Simulation summary

Within r²SCAN, the (211) c-BP surface (remark: may be polar) is found to have a surface energy per unit area of 2.45 J m⁻². Within r²SCAN, the (010) surface of Sc2B3C (space group Cmcm) is found to have a surface energy per unit area of 1.89 J m⁻². Within r²SCAN, the (201) HfTi3N4 surface (space group No. 65) is found to have a surface energy per unit area of 1.50 J m⁻². The (110) surface of RhSn4 (space group I41/acd) was studied in r²SCAN, where its surface energy per unit area equals 0.73 J m⁻².